Computed values

IrV2Se6 (P-1) by r2SCAN+rVV10 => mean Bader charge (Ir) 0.14 e, mean Bader charge (V) 1.39 e, mean Bader charge (Se) -0.49 e
AgC4N3 (Ima2) by r2SCAN+rVV10 => bulk over shear modulus 6.91, longitudinal sound speed 3.55 km/s, transverse sound speed 1.24 km/s, mean sound speed 1.41 km/s, Debye temperature 170 K, minimum lattice thermal conductivity 0.56 W/(m K)
Rb2DyTmSe4 (P2/m) by r2SCAN+rVV10 => nearest neighbours (Tm–Se) 2.84 Å, nearest neighbours (Dy–Se) 2.87 Å, nearest neighbours (Rb–Se) 3.38 Å
Mg8Ni2Pd (C2/m) by DFT (r2SCAN) => interband ε2 (0.5 eV) 79, interband ε2 (0.75 eV) 40, interband ε2 (1 eV) 22, interband ε2 (1.25 eV) 20, interband ε2 (1.5 eV) 21, interband ε2 (2 eV) 21